{"compound": "α-cristobalite SiO2(101) with single silanols (one OH per surface Si) at 4.9 per nm²", "system": "reaction O-Ru(EtCp)* + H2O → O-Ru(OH)* + EtCpH (co-reactant's ligand exchange; following O-H* + Ru(EtCp)(dmpd) → O-Ru(EtCp)* + Hdmpd; the grafted Ru is bonded to one O and one OH of the surface; dmpd = 2,4-dimethylpentadienyl), periodic surface cell, 1.63 nm²", "method": "transition-state theory on ωB97M-V//r2SCAN+rVV10", "remark": "r2SCAN+rVV10 missed its lab check on barriers; a lower path may exist; a spin crossing wasn't calculated; the products lie above the transition state", "log10[k(300 °C)/s⁻¹], starting from the adsorbed state": -0.1, "log10[k(400 °C)/s⁻¹], starting from the adsorbed state": 1.7}
{"compound": "low-density a-InGaZnO4 (ρ = 5.53 g/cm³)", "system": "O atom (bonded to 2 In, 1 Ga and 1 Zn; 3.45 Å from the defect) at an O vacancy (charge +2; the missing O was bonded to 1 In, 2 Ga and 1 Zn; nearest metals Ga at 2.1 Å, Ga at 2.2 Å, In at 2.5 Å, Zn at 2.8 Å and Ga at 3.7 Å)", "method": "LAK on r2SCAN geometries", "remark": "such values missed their lab check; a learned potential made the glass", "¹⁷O quadrupolar coupling constant C_Q [MHz]": 4.38}
{"compound": "a-Al2O3 film with TiN(001) top and bottom electrodes and 5.2 × 10¹⁴ extra O atoms/cm²", "system": "interface-2", "method": "r2SCAN", "remark": "one small model of the interface", "N-Al bonds per unit interface area, from electrode N to oxide Al [per nm²]": 1.7, "mean electrode-to-oxide N-Al bond length [Å]": 2.11, "Ti-O bonds per unit interface area, from electrode Ti to oxide O [per nm²]": 11.2, "mean electrode-to-oxide Ti-O bond length [Å]": 1.82}
{"compound": "β-Ga2O3 (C2/m) with Ti on 2.5% of the Ga sites (9.5×10²⁰ cm⁻³)", "system": "periodic array of neutral dopants, site beside 6 O, at the undoped r2SCAN lattice, no spin-orbit coupling", "method": "r2SCAN", "remark": "not checked against measurements; dopant states pin the Fermi level, so the carrier count is an estimate", "mean energy of the second-lowest minority-spin Ti d level in the conduction band (above the valence band edge) [eV]": 5.81, "bottom of the second-lowest minority-spin Ti d level in the conduction band (above the valence band edge) [eV]": 5.66, "top of the second-lowest minority-spin Ti d level in the conduction band (above the valence band edge) [eV]": 5.92, "filling of the second-lowest minority-spin Ti d level in the conduction band [%]": 0.0, "share on Ti of the second-lowest minority-spin Ti d level in the conduction band [%]": 60}
{"compound": "reaction Ru(EtCp)(dmpd)(g) + 14 (CH3)2NNH2(g) → Ru(s) + 14 CH3NCH2(g) + 14 HCN(g) + 24 H2(g)", "system": "dmpd: 2,4-dimethylpentadienyl", "method": "ωB97M-V with measured sublimation enthalpies", "remark": "this method missed its lab check", "reaction enthalpy at 298 K [eV]": 20.00}
{"compound": "lithium niobate (LiNbO3)", "space_group": "R3c, rhombohedral", "system": "LiNbO3 structure, (0001) biaxial tension, equal in-plane strains, zero out-of-plane normal stress", "method": "r2SCAN", "remark": "past the first instability in r2SCAN", "lowest Christoffel eigenvalue ρv² over all propagation directions (6% biaxial strain) [GPa]": -7.2, "lowest Christoffel eigenvalue ρv² over all propagation directions (8% biaxial strain) [GPa]": -128.5}
{"compound": "the reaction TaF5* + AlH2* → TaF4* + AlH2F* on Al-terminated Al3Ta(110)", "method": "RPBE//rev-vdW-DF2", "remark": "this method puts whole depositions too far uphill", "energy change of the surface reaction, each species adsorbed on its own [eV]": -0.87}
{"compound": "the gas-phase dissociation SiCl3(O2CH)⁻ → SiCl2(O2CH) + Cl⁻", "method": "ωB97M-V//ωB97X-D3(BJ)", "remark": "not checked against measurements", "energy change on dissociation at 0 K [eV]": 1.99}
{"compound": "gas-phase electron-impact dissociative ionization Ti(O)H + e⁻ → H⁺ + TiO + 2e⁻", "method": "B2GP-PLYP-D3(BJ)//ωB97X-D3(BJ)", "remark": "not checked against measurements", "thermochemical threshold at 0 K [eV]": 16.00}
{"compound": "Cl-terminated (-111) surface of monoclinic HfO2 with 9.2 Cl atoms per nm²", "system": "reaction Hf(THF)2* + 4 Cl* → Hf vacancy + HfCl4(THF)2(g) at a top Hf atom (originally bonded to 4 O and 3 Cl), 1.31 nm^2 surface supercell", "method": "rev-vdW-DF2//r2SCAN+rVV10", "remark": "not checked against measurements; a state may be metastable; crowded by its periodic images; includes the strain of a crowded layer; may include a rearrangement of the surface", "energy change on desorption of the etch product [eV]": 1.53}
{"compound": "LiNbO3-type lithium tantalate", "system": "Mo at an interstitial site", "method": "DD-RSH-CAM", "remark": "a lower state may be missing; the guest may have taken a host atom's site; this method missed its lab check on levels", "ZPL energy for electron capture by the +5 charge state [eV]": 3.41, "lattice reorganization energy λ (e⁻ capture, initial q = +5) [eV]": 1.22, "average vibrational quantum for electron capture by a centre of charge +5 [meV]": 84, "lower-bound estimate of the Huang–Rhys parameter S for electron trapping in charge state +5": 14.5, "classical ΔEb for nonradiative electron capture at charge +5 [eV]": 0.99, "emission peak energy for radiative electron capture in charge state +5 [eV]": 2.19}
{"compound": "NH3(ads) → NH2(ads) + H(ads) on MeCp-covered Ir(111) (1.9 MeCp/nm²)", "system": "cell cross-section 1.61 nm^2", "method": "harmonic transition-state theory on rev-vdW-DF2", "remark": "this method missed its lab check on clean surfaces' barriers; any barrier to entering the layer is left out", "log10 of the reactive sticking probability at 300 °C, assuming no blocking by the layer": -3.9}